Calculated properties

monoclinic HI3 [P21/m], under an applied pressure of 1.5 GPa
functional: rev-vdW-DF2
average volume per atom: 32.2 A^3/atom

Pd5Ag2Te [I4mm], +2.4% uniaxial strain along [001]
functional: LDA
density of states within about 0.2 eV of the Fermi energy: 0.518 states/eV per atom